Simulation summary

We ran r²SCAN ΔSCF on r²SCAN+rVV10 geometries on a Br atom (bonded to Al of the surface; accepting an H bond from O) of reacted HBr (split into Br (on Al) and H (on O)) on bare, unpassivated (1-102) surface of the α polymorph of Al<sub>2</sub>O<sub>3</sub> (θ = 0.82 nm⁻²) (remark: not checked against measurements; other products may be lower) and found that its Br 3d5/2 binding energy shift relative to Br bonded to H in gas-phase HBr is -3.54 eV, its initial-state term of ΔE<sub>B</sub>(Br 3d5/2) relative to Br attached to H in HBr gas is -1.70 eV and its final-state contribution to the Br 3d5/2 core-level shift relative to Br bonded to H in gas-phase HBr is -1.84 eV.